Computed values

* CoNiSi4(100) surface [C2/m], t_film = 12.3 Å: r2SCAN+rVV10 work function 5.08 eV
* RuAl2(100) surface [I4/mmm], t_film = 9.4 Å: RPBE work function 3.94 eV
* ZrTiNbN3(010) surface [Imm2], t_film = 8.8 Å: rev-vdW-DF2 work function 2.99 eV
* Si5C, film with its surfaces parallel to the (11-20) planes, approx. thickness: 7 Å, orientation: {110} (parent cubic basis), substitution: Ge for outermost Si: PBE+D3 work function 4.58 eV
* NbN, (11-20) film, about 9 Å thick: DFT (PBEsol) work function 4.14 eV
* TaNiAl2 [I-4m2], (100) surface, 3.8 Å film: DFT (PBE) work function 4.02 eV
* CrMo3C2N2(11-20) surface [P-6m2], t_film = 5.6 Å: DFT (PBE) (remark: doubtful) work function 4.12 eV
* Cu3Sn(100) surface [Pmmn], t_film = 4.3 Å: DFT-LDA work function 4.69 eV